Calculated properties

Task: estimate the DFT (r2SCAN) result for intermetallic MgPtCd2 (space group Fm-3m, #225).
Answer: energy width ΔE of the transparent range above the lowest plasmon resonance 0.00 eV, width of the energy window where the principal components of Re ε differ in sign 0.00 eV, chroma 27, CIE 1976 lightness (L*) 70, CIE a* 26 and b* component in CIE L*a*b* color space -7

Task: estimate the r2SCAN+rVV10 result for calcium indium selenide (CaInSe) (space group P4/nmm, #129).
Answer: energy width ΔE of the transparent range above the lowest plasmon resonance 0.00 eV, width of the energy window where the principal components of Re ε differ in sign 1.20 eV, chroma 29, CIE 1976 lightness (L*) 75, CIE a* 0.00 and b* component in CIE L*a*b* color space 29

Q: What does DFT (r2SCAN) give for potassium niobium oxide (KNb2O5) (space group Cmmm, #65)?
A: The energy width ΔE of the transparent range above the lowest plasmon resonance is 1.66 eV, the width of the energy window where the principal components of Re ε differ in sign is 0.55 eV, the chroma is 24, the CIE 1976 lightness (L*) is 35, the CIE a* is 22 and the b* component in CIE L*a*b* color space is -9.

Task: estimate the r2SCAN+rVV10 result for Tl2Te2Br (space group I4/mmm, #139).
Answer: energy width ΔE of the transparent range above the lowest plasmon resonance 0.04 eV, width of the energy window where the principal components of Re ε differ in sign 2.11 eV, chroma 48, CIE 1976 lightness (L*) 79, CIE a* 0.00 and b* component in CIE L*a*b* color space 48

Task: estimate the r2SCAN+rVV10 result for sodium beryllium arsenide (NaBe2As2) (space group Pnma, #62).
Answer: energy width ΔE of the transparent range above the lowest plasmon resonance 0.00 eV, width of the energy window where the principal components of Re ε differ in sign 0.00 eV, chroma 30, CIE 1976 lightness (L*) 62, CIE a* 4 and b* component in CIE L*a*b* color space 29

Task: estimate the DFT (r2SCAN) result for LuN6 (space group P63/m).
Answer: energy width ΔE of the transparent range above the lowest plasmon resonance 0.00 eV, width of the energy window where the principal components of Re ε differ in sign 0.42 eV, chroma 23, CIE 1976 lightness (L*) 63, CIE a* 0.00 and b* component in CIE L*a*b* color space -23

Task: estimate the r2SCAN+rVV10 result for BaMgBi2 (space group I4/mmm).
Answer: energy width ΔE of the transparent range above the lowest plasmon resonance 0.00 eV, width of the energy window where the principal components of Re ε differ in sign 1.21 eV, chroma 13, CIE 1976 lightness (L*) 62, CIE a* -2 and b* component in CIE L*a*b* color space -13

Task: estimate the r2SCAN+rVV10 result for CuSe (space group P4/nmm).
Answer: energy width ΔE of the transparent range above the lowest plasmon resonance 0.04 eV, width of the energy window where the principal components of Re ε differ in sign 0.00 eV, chroma 51, CIE 1976 lightness (L*) 69, CIE a* 41 and b* component in CIE L*a*b* color space 30

Q: What does DFT (r2SCAN) give for K6HCl3 (space group R3m, #160)?
A: The energy width ΔE of the transparent range above the lowest plasmon resonance is 3.18 eV, the width of the energy window where the principal components of Re ε differ in sign is 0.43 eV, the chroma is 82, the CIE 1976 lightness (L*) is 51, the CIE a* is 21 and the b* component in CIE L*a*b* color space is 79.

Q: What does r2SCAN+rVV10 give for Rb2TlPo6 (space group Immm)?
A: The energy width ΔE of the transparent range above the lowest plasmon resonance is 0.00 eV, the width of the energy window where the principal components of Re ε differ in sign is 2.98 eV, the chroma is 5, the CIE 1976 lightness (L*) is 86, the CIE a* is -1 and the b* component in CIE L*a*b* color space is 5.

Q: What does DFT (r2SCAN) give for lithium hydride (Li3H2) (space group P63/mmc, #194)?
A: The energy width ΔE of the transparent range above the lowest plasmon resonance is 0.17 eV, the width of the energy window where the principal components of Re ε differ in sign is 0.84 eV, the chroma is 11, the CIE 1976 lightness (L*) is 46, the CIE a* is 11 and the b* component in CIE L*a*b* color space is -1.

Task: estimate the DFT (r2SCAN) result for TiOI (space group Pmmn, #59).
Answer: energy width ΔE of the transparent range above the lowest plasmon resonance 0.00 eV, width of the energy window where the principal components of Re ε differ in sign 1.11 eV, chroma 11, CIE 1976 lightness (L*) 56, CIE a* 10 and b* component in CIE L*a*b* color space 4

Task: estimate the r2SCAN+rVV10 result for magnesium indium sulfide (Mg3InS4) (space group P4/mmm, #123).
Answer: energy width ΔE of the transparent range above the lowest plasmon resonance 1.83 eV, width of the energy window where the principal components of Re ε differ in sign 1.40 eV, chroma 10, CIE 1976 lightness (L*) 42, CIE a* -5 and b* component in CIE L*a*b* color space -9

Q: What does DFT (r2SCAN) give for intermetallic CsKAu (space group Pnma, #62)?
A: The energy width ΔE of the transparent range above the lowest plasmon resonance is 0.00 eV, the width of the energy window where the principal components of Re ε differ in sign is 0.00 eV, the chroma is 55, the CIE 1976 lightness (L*) is 62, the CIE a* is 27 and the b* component in CIE L*a*b* color space is 48.

Task: estimate the DFT (r2SCAN) result for intermetallic SrYPt (space group Pnma, #62).
Answer: energy width ΔE of the transparent range above the lowest plasmon resonance 0.00 eV, width of the energy window where the principal components of Re ε differ in sign 0.00 eV, chroma 19, CIE 1976 lightness (L*) 76, CIE a* 0.00 and b* component in CIE L*a*b* color space 19

Q: What does r2SCAN+rVV10 give for strontium actinium telluride (SrAc2Te7) (space group Cmmm, #65)?
A: The energy width ΔE of the transparent range above the lowest plasmon resonance is 0.00 eV, the width of the energy window where the principal components of Re ε differ in sign is 1.98 eV, the chroma is 43, the CIE 1976 lightness (L*) is 71, the CIE a* is 16 and the b* component in CIE L*a*b* color space is 40.